formula & system & method & remark & thermochemical reaction threshold ΔE(0 K) [eV] \\
\hline
the gas-phase ion-pair formation e⁻ + GaMe3(AsH3) → GaMe3⁻ + AsH3⁺ + e⁻ & - & r2SCAN-D4//ωB97X-D3(BJ) & not checked against measurements & 10.01 \\
gas-phase ion-pair formation e⁻ + GeMe3(NH2) → GeMe2(NH2)⁺ + CH3⁻ + e⁻ & - & B2GP-PLYP-D3(BJ)//ωB97X-D3(BJ) & not checked against measurements & 9.23 \\
gas-phase dissociative electron attachment e⁻ + SiH(OMe) → Si(OMe) + H⁻ & - & PBE0-D3(BJ)//ωB97X-D3(BJ) & not checked against measurements & 2.43 \\
gas-phase dissociative electron attachment e⁻ + NiF(dmamp) → Ni(dmamp) + F⁻ & dmamp: 1-dimethylamino-2-methyl-2-propoxo & PBE0-D3(BJ)//ωB97X-D3(BJ) & not checked against measurements & 2.06 \\
electron-induced heterolytic cleavage TaOCl → TaCl⁺ + O⁻ in the gas phase & - & B2GP-PLYP-D3(BJ)//ωB97X-D3(BJ) & not checked against measurements; a ground state's spin is unsure; lacks the spin-orbit correction & 14.11 \\
the gas-phase dissociative ionization e⁻ + PH2(OiPr) → PH2⁺ + OiPr + 2 e⁻ & - & B2GP-PLYP-D3(BJ)//ωB97X-D3(BJ) & not checked against measurements & 13.18 \\
the gas-phase dissociative ionization e⁻ + Mo(CO)3(CNMe) → Mo(CO)2(CNMe) + CO⁺ + 2 e⁻ & CNMe: methyl isocyanide & ωB97M-V//ωB97X-D3(BJ) & not checked against measurements & 15.94 \\
the gas-phase dissociative electron attachment e⁻ + Hacnac → CH3NHC(CH3)CHCO⁻ + CH3 & parent molecule: 4-methylamino-3-penten-2-one & r2SCAN-D4//ωB97X-D3(BJ) & not checked against measurements; a ground state's spin is unsure & 3.53 \\
the gas-phase dissociative electron attachment e⁻ + FeO2 → FeO⁻ + O & - & B2GP-PLYP-D3(BJ)//ωB97X-D3(BJ) & not checked against measurements; a ground state's spin is unsure & 2.38 \\
the gas-phase dissociative ionization e⁻ + In(C5Me5)Me → In(C5Me5) + CH3⁺ + 2 e⁻ & - & ωB97M-V//ωB97X-D3(BJ) & not checked against measurements & 10.06 \\
gas-phase DI channel e⁻ + MoOBr$_{2}$ → 2e⁻ + MoBr$_{2}$⁺ + O & - & CCSD(T)//ωB97X-D3(BJ) & not checked against measurements; some of this molecule's thresholds have a large triples correction & 15.20 \\
gas-phase dissociative electron attachment e⁻ + HfEtCl → HfEt⁻ + Cl & - & ωB97M-V//ωB97X-D3(BJ) & not checked against measurements; the spin-orbit correction may lower a closed shell slightly too much & 5.31 \\